cubic molybdenum (Im-3m), substitutional Mn on the Mo site at the 1/2⟨111⟩ screw dislocation, Burgers vector 1/2⟨111⟩, line along ⟨111⟩, one defect per 8.1 Å of line by DFT-PBEsol → dNN(Mn) at the dislocation core 2.59 Å, Löwdin Q(Mn), core site 0.40 e, Hirshfeld-projected atomic moment of manganese at the dislocation core 2.02 μB, lowest-energy site to core center distance 1.6 Å, ΔV/V (Voronoi) of its most favorable site in the clean core 3.3 %
(111) surface of silicon with one H atop every top-layer Si atom, etch step (*Si)3SiF + HF(g) + NH3(g) → (*Si)2SiF2 + *SiH + NH3(g) (HF breaking the Si-Si back bond, with NH3 as the proton's relay), 1.15 nm² cell by r²SCAN+rVV10 (remark: the saddle covers only a later part of the step) → minimum possible magnitude of the TS imaginary frequency 1140 cm-1